| Crystal | Space group | Theory | Remark | Highest phonon wavenumber at q = 0 (without LO–TO splitting) [1/cm] |
|---|---|---|---|---|
| magnesium tetrachloroaluminate | C2/c | r2SCAN+rVV10 | without LO-TO splitting | 551 |
| BaGa₂As₂ | P2₁/c | r2SCAN+rVV10 | without LO-TO splitting | 257 |
| β-strontium imide | - | r2SCAN | without LO-TO splitting | 3323 |
| β-divanadium nitride | P3̄1m | r2SCAN | without LO-TO splitting | 672 |
| CaSi₇N₁₀ | Pc | r2SCAN | without LO-TO splitting | 1173 |
| Sr2FeNbO6 | I4/m | r2SCAN+U | without LO-TO splitting | 819 |
| Dy₆FeTe₂ | P6̄2m | r2SCAN+rVV10 | without LO-TO splitting | 202 |
| C₉H₁₁MnN₉O₂ | C2/c | r2SCAN+rVV10 | without LO-TO splitting | 3249 |
| rubidium hydrogen selenate | P2₁2₁2₁ | r2SCAN | without LO-TO splitting | 2715 |
| C₁₂H₁₀Li₂O₆ | C2/c | r2SCAN+rVV10 | without LO-TO splitting | 3565 |
| CaMn₂Bi₂ | P3̄m1 | r2SCAN+rVV10 | without LO-TO splitting | 195 |
| K₂CdSn | Cmcm | r2SCAN | without LO-TO splitting | 189 |
| Zn2CoWO6 | R3 | r2SCAN+U | without LO-TO splitting | 820 |
| LiMoO2 | R-3m | r2SCAN+U | without LO-TO splitting | 544 |
| Co4SnSe8 | F-43m | r2SCAN | without LO-TO splitting | 293 |
| Tm2Cu(SO4)2(TeO3)2 | P-1 | r2SCAN | without LO-TO splitting | 1186 |
| graftonite-type manganese(II) orthophosphate | - | r2SCAN+U | without LO-TO splitting | 1118 |
| Sr₅Co₂N₄ | P4/ncc | r2SCAN | without LO-TO splitting | 698 |
| LiSmGe | P6̄2m | r2SCAN | without LO-TO splitting | 369 |
| Cu2MgSiS4 | I-42m | r2SCAN | without LO-TO splitting | 503 |
| LuRuO₄ | P2₁/c | r2SCAN | without LO-TO splitting | 766 |
| titanium dibromide | P3̄m1 | r2SCAN+U+rVV10 | without LO-TO splitting | 236 |
| KTbS₂ | R3̄m | r2SCAN+rVV10 | without LO-TO splitting | 278 |
| Cu2PdF6 | C2/c | r2SCAN | has imaginary modes; without LO-TO splitting | 550 |